Computed values

wurtzite ZnO in P63mc, Ag on Zn's site next to N on O's site, charge 0, spin 1, about C1 symmetry by r²SCAN on HSE06 geometries (remark: the ground state is unsure) -> combined contribution of all silver atoms to the net spin magnetisation 0.43 electrons, combined contribution of all nitrogen atoms to the net spin magnetisation 0.89 electrons, combined contribution of all oxygen atoms to the net spin magnetisation 0.52 electrons, combined contribution of all zinc atoms to the net spin magnetisation 0.16 electrons
beta-Si₃N₄, silver in an interstitial position, charge state -2, total spin 1/2, point group approx. Cs by PBEsol on HSE06 geometries (remark: this charge is never the stable one) -> combined contribution of all silver atoms to the net spin magnetisation 0.14 electrons, combined contribution of all nitrogen atoms to the net spin magnetisation 0.37 electrons, combined contribution of all silicon atoms to the net spin magnetisation 0.49 electrons